Simulation summary

Within DFT-r2SCAN, TiV2CN2 in P3m1 (on the lattice of TiW2CN2) is found to have a magnetic moment per atom of 0.30 Bohr magnetons per atom.

triclinic copper vanadium oxide (CuV2O6) in No. 2 (under uniaxial strain of +0.5% in the [001] direction) was studied in SCAN+rVV10, where its magnetic moment per atom equals 0.11 Bohr magnetons per atom.

cubic Co-Mn compound CoMn in No. 221 was studied in DFT-r2SCAN, where its magnetic moment per atom equals 2.03 Bohr magnetons per atom.

Within WC, tetragonal Na2Fe2OSe2 in No. 139 is found to have a magnetic moment per atom of 1.14 Bohr magnetons per atom.

Within DFT-r2SCAN, cubic MnZrF6 in Fm-3m (+0.5% biaxial strain in the (001) plane) is found to have a magnetic moment per atom of 0.62 Bohr magnetons per atom.

Ti3Mg5 in Pmmm (on the lattice of Ti3In5) was studied in SCAN, where its magnetic moment per atom equals 0.52 Bohr magnetons per atom.

orthorhombic Mn-Pd compound MnPd5 in No. 65 was studied in HSE03, where its magnetic moment per atom equals 1.00 Bohr magnetons per atom.

Within LDA (VWN), cubic Mo-Mn-Al compound MoMn2Al in No. 225 is found to have a magnetic moment per atom of 0.00 Bohr magnetons per atom.